DFT results

At the DFT-r2SCAN level, LuYHg2 in Fm-3m shows a net magnetization of 0.00 μB/atom.
At the r2SCAN+rVV10 level, CaMgN in R-3m shows an E_f of -0.77 eV atom⁻¹.
At the r2SCAN+rVV10 level, Al2WO6 in P312 shows an E_f of -2.81 eV atom⁻¹.
According to r2SCAN+rVV10, HfTe2Se in P2_1/m has an E_f of -0.88 eV atom⁻¹.